Calculations on a (001)-oriented Sn2Pd8Pt surface (Immm) (5.9-Å-thick slab) with DFT (PBEsol) yield a surface energy σ of 1.60 J/m^2.

Calculations on a (101)-oriented Be2BaN2 surface (I4/mcm) (9.3-Å-thick slab) with PBEsol+D3 yield a VBM depth below vacuum of 3.18 eV.